DFT results

| formula | symmetry | system | method | remark | result |
|---|---|---|---|---|---|
| GeSeSnTe | Pmc2$_{1}$ | - | SCAN+rVV10 | - | hole mass (harmonic mean over directions) 0.404 m_e |
| In$_{3}$Mg$_{2}$ | R$\bar{3}$m | - | r2SCAN | doubtful | density of states within about 0.2 eV of the Fermi level 0.340 states/eV per atom |
| F$_{6}$InNaZr | P312 | - | MS-B86bl | - | hole mass (harmonic mean over directions) 1.881 m_e |
| Ba$_{2}$Cd$_{2}$Cu$_{2}$S$_{5}$ | C2/m | - | AM05 | doubtful: it includes the strain energy of another functional's geometry | energy of formation -1.0 eV per atom |
| Cu$_{2}$InO$_{4}$Y | P2/m | - | r2SCAN | - | volume 15 Å³ per atom |
| NbNiTa$_{2}$ | P4/mmm | - | HSE06 | - | density of states within about 0.2 eV of the Fermi level 0.679 states/eV per atom; mean Fermi velocity 4.806 10⁵ m/s |
| Se$_{3}$TeTiW | P3m1 | -1.5% biaxial strain in the (0001) plane | rVV10 | - | density of states within about 0.4 eV of the Fermi level 0.449 states/eV per atom; energy relative to the unstrained cell 4.950 meV/atom; mean in-plane stress, positive in tension -2.171 GPa |
| Fr2AsCl5 | I4mm | +1.5% biaxial strain in the (001) plane, other dimensions held | PBEsol | doubtful: two programs disagree under PBEsol | birefringence (extraordinary less ordinary index) -0.125 |